Calculated properties

| Crystal | Symmetry | System | Theory | Calculated minimum direct band gap [eV] | observed |
|---|---|---|---|---|---|
| anatase-type SnO2 | I41/amd | +3% uniaxial strain along [001] | GW (G0W0 from PBE) | 3.612 | unstrained SnO2 (rutile, P42/mnm): band gap 3.5 eV |
| ZrSnS2Se2 | C2 | +1.5% uniaxial strain along [010] | PBE0@PBE | 2.741 | - |